First-principles data

Compound  Case  Functional  Mean static permittivity (at fixed strain)  Lowest principal static permittivity (at fixed strain)  Middle principal static permittivity (at fixed strain)  Highest principal static permittivity (at fixed strain)
Mo-doped monoclinic ZrO2 (P21/c) with 12.5% of cation sites doped and charge-compensating cation vacancies on 6.25% of cation sites  0 GPa, Zr26Mo4O64 quasirandom supercell, single configuration  DFT-LDA  21.2  17.3  23.1  23.4